Calculated properties

Mg3HfTi2Ag6 [Cmmm] was studied in HSE06, where its calculated energy gap equals 0.00 eV.

C<sub>4</sub>H<sub>2</sub>N<sub>2</sub>Te<sub>4</sub> [P2<sub>1</sub>/c] (at 4.5 GPa) was studied in HSE06, where its calculated energy gap equals 0.00 eV.

ScHf<sub>2</sub>Fe<sub>9</sub> [R-3m] (+4.5% biaxial strain in the (0001) plane, other dimensions held) was studied in PBEsol, where its calculated energy gap equals 0.00 eV.

Au<sub>2</sub>ZnIn<sub>3</sub> [Pn-3m] was studied in optB88-vdW, where its calculated energy gap equals 0.00 eV.

ordered TiRhSb<sub>0.75</sub>As<sub>0.25</sub> [P-43m] was studied in M06-SX, where its calculated energy gap equals 1.66 eV.

RhCu<sub>4</sub>Al<sub>5</sub> [C2/m] (+1.5% biaxial strain in the (010) plane) was studied in MS0, where its calculated energy gap equals 0.00 eV.

Within HISS, Sc<sub>5</sub>PdZn<sub>4</sub> [P4/mmm] is found to have a calculated energy gap of 0.00 eV.

Within PBE0+SOC, Cs2UO4 [I4/mmm] (+2.25% biaxial strain in the (001) plane, other dimensions held) is found to have a calculated energy gap of 3.78 eV.

Within HSE06, SrCu<sub>2</sub>O<sub>2</sub> [I4<sub>1</sub>/amd] (-2% biaxial strain in the (100) plane) is found to have a calculated energy gap of 3.21 eV. In the lab, SrCu2O2 (I41/amd) shows a band gap of 3.2 eV (p-type).

Within HSE06, Pt<sub>2</sub>NiAgGa<sub>4</sub> [Pm] is found to have a calculated energy gap of 0.00 eV.

Within LDA, C<sub>15</sub>H<sub>10</sub>O<sub>2</sub> [P-1] is found to have a calculated energy gap of 1.70 eV.

MoPd7 [I4/mmm] (-0.75% biaxial strain in the (100) plane) was studied in HSE06, where its calculated energy gap equals 0.00 eV.